Computed values

According to HSE06, Cs<sub>3</sub>Ca<sub>2</sub>Br<sub>3</sub>Cl<sub>4</sub> (#71) has a calculated band gap of 5.9 eV.